Computed values

| compound | symmetry | method | magnetization M [Bohr magnetons per atom] |
|---|---|---|---|
| tetragonal Ti5Pd25Te8 | I4/m | PBEsol | 0.00 |
| monoclinic Cu2MgMn2O6 | C2/m | r²SCAN+U | 0.55 |
| cubic YOs | Pm-3m | r2SCAN | 0.00 |
| hexagonal GeAs | P-6m2 | vdW-DF-cx | 0.00 |
| triclinic Ga2Nb11O18 | P-1 | r2SCAN | 0.00 |
| Rb4Zr5O12 | R-3 | r²SCAN+rVV10 | 0.00 |
| orthorhombic SrYAgTe3 | Pnma | r2SCAN | 0.00 |
| tetragonal NaBaMnAlS4 | I-4 | HSE06 | 0.00 |
| tetragonal Ca3HgMo4O16 | P-4 | r²SCAN+rVV10 | 0.00 |
| rhombohedral Pd5Pt3SiAs15 | R3 | r2SCAN | 0.00 |
| CsGaPo2 | I4/mcm | r2SCAN | 0.00 |
| rhombohedral Mg2ScSbO6 | R-3 | r2SCAN | 0.00 |
| rhombohedral SrZr2CN2 | R-3m | r2SCAN | 0.00 |
| monoclinic BaTe3O9 | P2_1/m | HSE06 | 0.00 |
| orthorhombic BiAuO2 | Immm | r2SCAN | 0.00 |
| trigonal PbTiI6 | P-31c | r²SCAN+rVV10 | 0.00 |
| orthorhombic Lu2Cr3O12 | Fddd | r²SCANh | 0.00 |
| rhombohedral Ni6RuAl5Si3 | R3m | r2SCAN | 0.00 |
| rhombohedral PbTi(BO3)2 | R-3 | HSEsol | 0.00 |
| trigonal SrBi2O6 | P-31m | HSE06 | 0.00 |
| tetragonal CaV2O4 | I4_1/amd | HSE06 | 0.00 |
| hexagonal Zr3Ta2Ga3C | P6_3/mcm | PBEsol | 0.00 |
| AcGe2 | P6/mmm | r2SCAN | 0.00 |
| monoclinic Zr2MoC3 | C2/m | r2SCAN | 0.00 |